Computed values

| Formula | Symmetry | System | Method | Calculated minimum direct band gap [eV] | observed |
|---|---|---|---|---|---|
| tetragonal GaP (gallium phosphide) | P4_2/mnm, No. 136 | (001) surface, 7.7 Å film | HSE12s | 2.359 | bulk GaP (F-43m): smallest direct gap 2.88 eV (0 K) |